Calculated properties

m-HfO₂, F in an interstitial position (Fᵢ), net spin 2 μB at charge +1 and 1 μB at charge 0, in a metastable form at charge +1 by HSE06 + one-dimensional multiphonon theory (remark: the same atoms are lower as another defect; the host also self-traps holes; from an extrapolated curve; near or past the s-wave limit, so it only shows fast capture; such values missed their lab check badly, and real capture can be far faster) → direct non-radiative multiphonon capture cross-section for holes at 300 K, defect initially in charge state 0 1.3e-15 cm², direct non-radiative multiphonon capture cross-section for holes at 150 K, defect initially in charge state 0 2.2e-16 cm², direct non-radiative multiphonon capture cross-section for holes at 450 K, defect initially in charge state 0 2.9e-15 cm², C_p (300 K, direct multiphonon capture, defect charge q = 0 before capture) 8.4e-09 cm³/s, E_a(σ_p) near 300 K, q = 0 before capture 0.06 eV
4H-SiC [P6₃mc, no. 186], Pt incorporated on the Si sublattice (Pt(Si)), on the hexagonal site of Si, net spin 2 μB at charge 0 and 3 μB at charge -1 by DD-r2SCAN + one-dimensional multiphonon theory with HSE06 coupling (remark: the spin is unsure; other routes probably dominate; such values missed their lab check badly, and real capture can be far faster) → electron trapping cross-section at 300 K, direct multiphonon mechanism, trap charge 0 before capture 1.3e-22 cm²
GaN (gallium nitride), gallium–nitrogen divacancy (Va(Ga)–Va(N)), net spin 2 μB at charge +2 and 1 μB at charge +1 by HISS + one-dimensional multiphonon theory with HSE06 coupling (remark: from an extrapolated curve; such values missed their lab check badly, and real capture can be far faster) → direct non-radiative multiphonon capture cross-section for holes at 300 K, defect initially in charge state +1 1.3e-18 cm²
Si, substitutional vanadium dopant, net spin 1 μB at charge 0 and 2 μB at charge -1 by HISS + one-dimensional multiphonon theory with HSE06 coupling (remark: the spin is unsure; other routes probably dominate; such values missed their lab check badly, and real capture can be far faster) → direct non-radiative multiphonon capture cross-section for holes at 300 K, defect initially in charge state -1 7.2e-23 cm²
beta-Si₃N₄, C incorporated on the N sublattice (C(N)), on the N site with 3 Si neighbours at a mean 1.74 Å, net spin 1 μB at charge 0 and 0 μB at charge -1, in a metastable form at charge 0 by r2SCAN + one-dimensional multiphonon theory with HSE06 coupling (remark: from an extrapolated curve; other routes probably dominate; such values missed their lab check badly, and real capture can be far faster) → direct non-radiative multiphonon capture cross-section for holes at 300 K, defect initially in charge state -1 1.1e-14 cm²